DFT results

Within LC-ωPBE-D3(BJ)/SMD//B3LYP-D4, the aqueous oxidation of the Ge-Si bond of GeH-Si at a corner of a ten-atom cage cut from silicon and capped with H, as on a (111) face, with Si elsewhere (a cluster model of SiGe) by peracetic acid (3 further explicit waters, etchant at 1 mol/L, multistep oxidation) (remark: this method missed its lab check) is found to have a G(reactant complex) − G(separated reactants) at 25 °C of 21.4 kJ/mol, a ΔG(separated reactants → TS1) for Si-O formation with 2 H transfers at 25 °C of 98.9 kJ/mol, a free energy of the intermediate before bond cleavage with respect to the isolated reactants at 25 °C of 97.5 kJ/mol, a Gibbs energy of the second transition state relative to the separated reactants (Ge-O forms, Ge-Si breaks, O-O breaks and 2 H transfers, 25 °C) of 137.4 kJ/mol and a free energy of the product complex with respect to the isolated reactants at 25 °C of -376.5 kJ/mol. Si migration in bulk fcc Al was studied in RPBE (remark: the same calculation in r2SCAN missed its lab check), where its Q = E_f + Em (E_f = 0 if no defect must form) equals 1.11 eV. Within r2SCAN molecular dynamics, one impact of a neutral 25 eV Ar atom on bare Si0.5Ge0.5(100), with buckled dimers (p(2×2)) (incident along the normal, on a line that passes 0.68 Å from Ge 4.4 Å below the top and 1.25 Å from Si 5.8 Å below the top, slab at 0 K, depths below the host's highest atom, negative above it) (remark: one trajectory, not a mean) is found to have a rise in potential energy 425.2 fs into the simulation of 10.35 eV and a rise in potential energy 467.2 fs into the simulation of 9.97 eV. Within r2SCAN+rVV10, an F atom (bonded to C; one of 6 alike) of intact adsorbed hexafluoroacetylacetone (enol) on pristine TiN (100) facet (adsorbed at a surface density of 0.86 × 10¹⁴ per cm²) (remark: at best metastable, as a reacted form is lower) is found to have an interatomic distance between bonded F and C atoms of 1.37 Å and a height above the topmost non-hydrogen atom of the adsorbate-free surface of 2.7 Å. An ordered alloy with Al substituting for 1 of 16 Si atoms in silicon [Fd-3m, cubic] (neutral Si15Al supercell, space group F-43m, uniaxial tension along [111], all other stress components relaxed) was studied in r²SCAN, where its ΔV/V0 at 15% tensile strain equals 10.0 %, its ΔV/V0 at 17.5% tensile strain equals 12.2 %, its ΔV/V0 at 18.8% tensile strain equals 13.1 %, its ΔV/V0 at 20% tensile strain equals 14.1 %, its ΔV/V0 at 21.2% tensile strain equals 15.1 % and its ΔV/V0 at 22.5% tensile strain equals 16.3 %. Within GGA-PBEsol, Ba-substituted perovskite SrTiO3 (3 Ba on Sr sites per 4 formula units) (lowest arrangement found, (001) film clamped to the lattice of SrMoO3, space group Pm, pseudocubic axes a ≤ b) (remark: not checked against measurements; for one orientation of the dopants) is found to have a lattice parameter a of 3.951 Å, a unit-cell edge length b of 3.951 Å, a c of 3.985 Å, a V_cell/Z of 62.20 Å^3, an average bond angle at the anions bridging octahedra of 173.3 degrees and a maximum deviation of the cell angles from 90° of 0.1 degrees. Within r2SCAN on r2SCAN+rVV10 geometries, a surface N atom (bonded to 2 H and Si, and to Zr of the adsorbate; donating an H bond to N; level with the adsorbate-free surface's top heavy atom; one of 3 alike) beside the adsorbed product of the step N-H* + ZrCl4 → N-ZrCl3* + HCl on NH2/NH-terminated β-Si3N4(0001) with 6.0 NH2 nm⁻² and 6.0 NH nm⁻² (adsorbed at a surface density of 0.67 × 10¹⁴ per cm²) (remark: the product may have lower forms) is found to have a ground-state q_Bader(N) of -1.66 e, a N Bader charge (core-hole state, incl. hole charge) of -1.47 e and a spread of initial-state N 1s binding-energy shifts over like sites (maximum minus minimum) of 0.28 eV. Within DD-PBE0, amorphous InGaZnO4 (cooled at 3 K/ps) (remark: a learned potential made the glass; larger cells give narrower gaps) is found to have a computed Eg (incl. band tails) of 3.54 eV. Within LDA on r2SCAN+rVV10 geometries, a short-circuited Ru(0001)/Hf0.5Zr0.5O2(111)/Ru(0001) capacitor with a polar Pca2_1 film (6 cation planes thick, ordered alloy, hcp Ru strained to fit the film, abrupt single-domain model, polarization counted from cubic fluorite, polarized from bottom to top, with one added O atom in the top electrode, one per 45 Å², neutral cell) (remark: not checked against measurements) is found to have a formation energy of the added O (relative to O2 at 0 K, uncorrected) of -0.39 eV. Within ωB97M-V/SMD//B3LYP-D4, the attack of aqueous F⁻ that breaks the Ge–Ge bond of the SiGe cluster model GeH(GeH3)(SiH3)-GeH3 (3 additional explicit water molecules, 1 M etchant, direct pathway without adduct formation) (remark: this method missed its lab check; ωB97M-V's barriers for Ge and SiGe are far above those from measured etch rates) is found to have a gas-phase electronic contribution to the activation free energy at 25 °C of 44.0 kJ/mol, an implicit solvation contribution to the free energy barrier at 25 °C of 72.4 kJ/mol, a zero-point energy contribution to the Gibbs free energy of activation at 25 °C of -8.7 kJ/mol, a thermal enthalpy correction to ΔG‡ (excluding ZPE) at 25 °C of 0.1 kJ/mol and an entropy term (-TΔS) of the free energy barrier at 25 °C of 55.6 kJ/mol. the gas-phase oxidative addition Ir(C2H4)Cp + HCl → IrH(C2H4)CpCl was studied in ωB97X-D3(BJ), where its chlorine–hydrogen distance across the broken bond in the product equals 2.60 Å, its MBO of the broken Cl–H bond in the product equals 0.00, its interatomic distance R(Ir-Cl) of the newly created bond in the product equals 2.35 Å, its Mayer bond order (MBO) of the newly formed Ir–Cl bond in the product equals 0.80, its interatomic distance R(Ir-H) of the newly created bond in the product equals 1.57 Å and its Mayer bond order (MBO) of the newly formed Ir–H bond in the product equals 0.84. Within PBE0-D3(BJ), the gas-phase reaction MoBr5 + SiH4 → MoHBr4 + SiH3Br (remark: not checked against measurements) is found to have a ΔH_298K for the reaction of -22.2 kJ/mol and a ΔS of reaction at T = 298 K and p = 1 bar of 20 J/(mol K). hexagonal Nb5 O1 Pt3 [P63/mcm, hexagonal] (r2SCAN lattice parameters and atomic positions) was studied in r²SCAN, where its ⟨vF⟩ equals 3.19 ×10⁵ m/s. the gas-phase reaction MoOCl4 + cyclo[CH2SiH2CH2SiH2] → MoO(CH2SiH2CH2SiH2Cl)Cl3 (second reactant: a molecular model of a carbosilane ring of two Si; surface modeled: a low-k organosilicate) was studied in PW6B95-D3(BJ)//ωB97X-D3(BJ) (remark: not checked against measurements), where its 298 K reaction enthalpy equals -105.8 kJ/mol. Within binary-encounter-Bethe (BEB) theory on Hartree-Fock orbitals with an ωB97M-V threshold, gaseous SnF4(NMe3) (name: tetrafluoro(trimethylamine)tin) (remark: not checked against measurements) is found to have a total electron-impact ionization cross section at 12 eV of 0.0421 Å², a total electron-impact ionization cross section at 15 eV of 0.277 Å², a total electron-impact ionization cross section at 20 eV of 2.36 Å², a total electron-impact ionization cross section at 30 eV of 7.47 Å², a total electron-impact ionization cross section at 50 eV of 12.8 Å² and a total electron-impact ionization cross section at 70 eV of 14.8 Å². wurtzite-structure GaN containing 25 at.% calcium and 25 at.% zirconium relative to total cations (0 GPa, Ga24Ca12Zr12N48 quasirandom supercell, single configuration) was studied in LDA (remark: not checked against measurements), where its longitudinal bulk acoustic wave velocity along the c axis, open circuit equals 5.92 km s⁻¹.